Simulation summary

| Compound | System | Theory | min. nonbonded d(H···Cl), H in adsorbate, Cl in surface [Å] |
|---|---|---|---|
| SiMe3(NHSiMe3) adsorbed on Si(111), with one Cl on each top Si atom | coverage 0.87 per nm², intact | r²SCAN+rVV10 | 2.80 |